Calculated properties

r2SCAN with a full core hole gives an O atom (neighbours Ga at 1.80 Å (which has 3 O), Ga at 1.86 Å (4 O), Zn at 2.01 Å (4 O); 2.18 Å from the defect) at an O vacancy (charge +2; the missing O was bonded to 1 In, 1 Ga and 1 Zn; nearest metals Zn at 1.9 Å, In at 2.2 Å, Ga at 2.5 Å, Ga at 3.2 Å and Ga at 3.3 Å) in amorphous InGaZnO4 of low density (4.75 g/cm³) (1 eV broadening, energy scale calibrated to ZnO's measured peak) (remark: not checked against measurements; a learned potential made the glass) a σ_peak (O K-edge absorption, 1st of 3 peaks) of 1.24 Mb, an absolute height of the 2nd of 3 peaks in the oxygen K-edge absorption spectrum of 0.93 Mb and an O K-edge absorption cross section at the 3rd of 3 peaks of 0.70 Mb.